Task: estimate the GAM result for a neutral S vacancy (site 7 of 7) in Nb3MoS7Se (R3m) (36-atom cell, from the pure elements) (remark: doubtful: it includes the strain energy of another functional's geometry).
Answer: formation energy 1.35 eV

Q: What does DSH give for CdS (Cm, no. 8)?
A: The calculated widest gap near the Fermi level is 2.645 eV and the calculated gap between filled and empty levels is 2.645 eV.
As measured, CdS (P63mc) has a band gap of 2.41 eV.

Q: What does DFT-LDA give for a (001)-oriented surface of T-YNbO4 (film thickness 13.6 Å)?
A: The calculated smallest direct gap is 3.908 eV.
In the lab, bulk YNbO4 (C2/c) shows a band gap of 4.1 eV.

Q: What does HSE06 hybrid DFT give for a (110)-oriented surface of LaYAg2 (P4/mmm, no. 123) (film thickness 10.3 Å) (remark: doubtful: it includes the strain energy of another functional's geometry)?
A: The surface energy is 0.89 J/m2.

Q: What does r²SCAN+SOC give for a (110)-oriented surface of NbGa (I4_1/amd, no. 141) (film thickness 7.7 Å)?
A: The work function is 4.60 eV.

Task: estimate the r²SCAN+rVV10 result for the (001) surface of CaNi2In2 (C2/m) (9.7 Å film).
Answer: calculated band gap 0.00 eV

Q: What does DFT (PBEsol) give for a substitutional tantalum impurity at the scandium site (site 1 of 2) in Sc4InSnC2 (P-6m2, no. 187) (1 in every 16 substituted)?
A: The density of states within about 0.4 eV of the Fermi level is 0.488 states/eV per atom.

Q: What does HSE12s give for the (010) surface of Y3Si (Pnma) (4.5 Å film) (remark: doubtful: it includes the strain energy of another functional's geometry)?
A: The surface energy is 1.19 J/m2.